Computed values

* ordered W0.5Mo0.5O2, ultrathin sheet: TPSS (remark: doubtful: it includes the strain energy of another functional's geometry) formation energy -1.92 eV/atom